First-principles data

| formula | space group | system | functional | remark | result | measured |
|---|---|---|---|---|---|---|
| MnNiSn$_4$ | No. 97 | - | BEEF-vdW | doubtful: it includes the strain energy of another functional's geometry | mixing enthalpy with respect to I4/mcm NiSn$_2$ and I4/mcm MnSn$_2$ 1.225 meV atom⁻¹ | - |
| Nb$_3$V$_5$Pd | No. 44 | - | BEEF-vdW | - | D(E) averaged from about 0.4 eV below to about 0.4 eV above E$_F$ 1.173 states/eV per atom; mixing enthalpy with respect to I4/mmm Nb$_8$Pd and I4/mmm V$_8$Pd 47.97 meV atom⁻¹ | - |
| LaAuAl$_5$Ga | No. 99 | - | WC | doubtful: it includes the strain energy of another functional's geometry | ΔE$_f$ -0.43 eV per atom | - |
| RbNaTeBr$_6$ | No. 149 | neutral Rb$_{\mathrm{i}}$, 27-atom cell | DFT-LDA | - | cell spin magnetic moment 0.986 μB; largest on-site spin moment 0.100 μB | - |
| PtRu$_2$NiGe$_4$ | No. 6 | Au$_{\mathrm{Ru}}$ (site 1 of 2), 12.5% Au | TPSSh | doubtful: the moment doesn't fit the electron count, so bands are partly filled on this k-mesh | calculated energy gap between occupied and unoccupied states 0.000 eV; cell spin magnetic moment 1.25 μB; largest on-site spin moment 0.347 μB | - |
| Sc3Ru3Ge2Si | P-62m | neutral Si-on-Ru antisite, 27-atom cell, from the pure elements | GGA-PBEsol | - | E$_f$ 1.48 eV | - |
| Sc$_2$ZrAl$_5$ | No. 139 | neutral V$_{\mathrm{Zr}}$, 32-atom cell, from the pure elements | MS-B86bl | doubtful: it includes the strain energy of another functional's geometry | E$_f$ 2.82 eV | - |
| KBrF4 | I4/mcm | O substituting for F, 1 in 16 | r²SCAN | - | cell spin magnetic moment 1 μB; largest on-site spin moment 0.441 μB | - |
| Cr$_2$Co | No. 139 | - | optB88-vdW | doubtful: it includes the strain energy of another functional's geometry | ΔE$_f$ 0.08 eV per atom | - |
| WRhPtNi | No. 119 | - | GGA-PBEsol | - | θ$_D$ from elastic constants 407.2 K | - |
| Ir2Zn2B | P4/mbm | neutral Ir vacancy, 40-atom cell, from the pure elements | PET-OMat-S (machine-learned potential) | - | E$_f$ 1.39 eV | - |
| (010)-oriented ordered In$_{0.5}$Al$_{0.5}$S surface | No. 46 | 13.5 Å film | HSE | - | valence band maximum below the vacuum level 5.18 eV | - |
| (001)-oriented Fe$_2$Co surface | No. 69 | 5.9 Å film | GGA-PBEsol | - | surface energy per unit area 2.87 J m-2 | - |
| (001)-oriented Sc$_6$AlN$_7$ surface | No. 12 | 13.8 Å film | HSE | - | calculated electronic band gap 1.47 eV | - |
| In$_2$GaAsSb$_2$ | No. 119 | Al$_{\mathrm{In}}$, 1 in 10 | DFT-LDA | - | calculated energy gap between occupied and unoccupied states 0.000 eV | - |
| Ti2Sn3S6Se4 | P3m1 | neutral S vacancy (site 2 of 6), 45-atom cell | r²SCAN | - | largest on-site spin moment 0.543 μB | - |
| TiO | No. 189 | Pt$_{\mathrm{Ti}}$ (6-fold site), 1 in 18 | GGA-PBEsol | - | D(E) averaged from about 0.4 eV below to about 0.4 eV above E$_F$ 0.244 states/eV per atom | - |
| Ti2AlC | R3m | (11-20) surface, 7.6 Å film | r²SCAN | - | calculated electronic band gap 0.00 eV | bulk Ti2AlC (MAX phase, P63/mmc): band gap 0 eV (a metal, no gap) |
| C40 VSi$_2$ | - | - | PBEsol+DMFT | - | calculated electronic band gap 0.00 eV | band gap 0 eV (a metal, no gap) |
| Ca$_2$Cu$_4$AlGe$_3$ | No. 115 | neutral V$_{\mathrm{Ge}}$ (5-fold site), 30-atom cell | r2SCAN+SOC | - | D(E) averaged from about 0.4 eV below to about 0.4 eV above E$_F$ 0.382 states/eV per atom | - |
| (11$\bar{2}$0)-oriented AgCu$_3$Al$_3$ surface | No. 160 | 5.5 Å film | r²SCAN | doubtful: the cells may differ in a second way, such as a distortion that only some of them made, so their differences needn't come from the stated change | surface energy per unit area 1.15 J m-2 | - |
| (001)-oriented Au$_6$CuAl$_2$ surface | No. 69 | 12.4 Å film | HSE | - | workfunction 4.76 eV | - |
| AgAu$_3$Sn$_4$Sb$_4$ | No. 215 | - | MACE-MPA-0 (machine-learned potential) | - | bulk modulus B 61 GPa | - |
| (11$\bar{2}$0)-oriented CaY$_3$ surface | No. 187 | 5.4 Å film | GGA-PBEsol | - | surface energy per unit area 0.95 J m-2 | - |
| CsCl-type RhIn | No. 221 | Fe$_{\mathrm{In}}$, 1 in 16 | r²SCAN | - | ΔE$_{sub}$ 0.74 eV | - |
| Cs$_4$Bi$_2$O$_5$ | No. 8 | - | HSE | - | ΔE$_f$ -1.31 eV per atom | - |
| SrRhO$_6$At | No. 149 | neutral At$_{\mathrm{i}}$, 27-atom cell, from the pure elements | HSE | doubtful: it includes the strain energy of another functional's geometry | E$_f$ 5.31 eV | - |
| YB$_4$ | No. 127 | Al$_{\mathrm{B}}$ (site 1 of 3), 1 in 32 | HSEsol | - | D(E) averaged from about 0.4 eV below to about 0.4 eV above E$_F$ 0.103 states/eV per atom | - |
| orthorhombic TlO$_4$Cl | - | - | DFT-LDA | doubtful: it includes the strain energy of another functional's geometry | ΔE$_f$ -0.53 eV per atom | formation enthalpy -138 kJ/mol (orthorhombic, 298 K) |
| (110)-oriented ZrSnTe$_4$ surface | No. 74 | 5.6 Å film | r²SCAN | - | surface energy per unit area 0.24 J m-2 | - |
| TiTaO$_4$ | No. 13 | - | r²SCAN | - | ΔE$_f$ -3.14 eV per atom | - |
| Mn$_3$Co$_4$Pt | No. 115 | Fe$_{\mathrm{Co}}$ (site 2 of 3), 1 in 16 | r²SCAN | doubtful: the cells may be in different spin or electronic states, so their differences needn't come from the stated change | ΔE$_{sub}$ 0.15 eV | - |